First-principles data

We ran r²SCAN on a bromine-on-oxygen substitution in hafnium oxide (space group P4₂/nmc) (remark: this charge state isn't settled) and found that its nearest-neighbour distance d_NN of Br (neighbour: Hf), charge -1 is 2.53 Å, its off-center displacement of Br (charge state -1) is 0.41 Å, its nearest-neighbour distance d_NN of Br (neighbour: Hf), charge -2 is 2.50 Å and its off-center displacement of Br (charge state -2) is 0.45 Å.